Computed values

compound & symmetry & case & theory & remark & result \\
\hline
CuHg2AlSe4 & #121 & - & PBEsol & without LO-TO splitting & maximum zone-center phonon frequency (no LO-TO splitting) 330 cm⁻¹ \\
YSc2AlN4 & R-3m & at 6 GPa & r2SCAN & - & computed min. direct gap 1.625 eV \\
RbAg2YCl6 & R-3 & - & TM & - & me* 0.47 m_e \\
Ti6InSn & #187 & - & PBEsol & - & mean atomic volume 17.4 Å^3/atom \\
scrutinyite-type stannic oxide & - & [010]–[100] shear strain: +5.4% & rev-vdW-DF2 & - & E_strained − E_unstrained 11.37 meV per atom; shear stress τ 5.357 GPa \\
Ba2SrCaTa2O9 & #164 & - & r2SCAN & - & me* 0.67 m_e \\
In2Br5Cl & #1 & - & SevenNet-l3i5+D3(BJ) (machine-learned potential) & - & ΔHf -1.10 eV/atom \\
BaFeAsO6 & #149 & - & r2SCAN & not the ground state & computed band-gap energy 1.21 eV \\
NaLiO2 & #187 & - & HISS & - & computed min. direct gap 5.754 eV; hole effective mass (harmonic mean over directions) 2.219 m_e; elastic constant C11 -1884 GPa; elastic constant C12 2095 GPa; elastic constant C13 -11.14 GPa; elastic constant C33 163.2 GPa \\
AgInGeO4 & #82 & - & r2SCAN & - & ΔHf -1.37 eV/atom \\
ZnHfO3 & #161 & using the ZnTiO3 cell parameters & r2SCANh & - & computed band-gap energy 5.79 eV \\
NaLi2Bi & #160 & - & B3PW91 & - & computed band-gap energy 0.90 eV \\
Ag2PdSn & #38 & - & PBEsol & - & volumetric mass density 10.29 g/cm3; avg. NN distance rNN 2.709 Å; lattice parameter a 4.302 Å; b lattice parameter 2.948 Å; lattice constant c 11.22 Å; mean bond length between the Pd site and its 7 nearest neighbours 2.891 Å \\
TaNb5Co2 & #139 & - & HSE06 & - & ΔHf 0.20 eV/atom \\
Ba2CaMoO6 & #12 & - & HSE06 & - & computed band-gap energy 3.63 eV \\
ScZrRuCo & #99 & - & PET-OMat-S (machine-learned potential) & - & ΔHf -0.50 eV/atom \\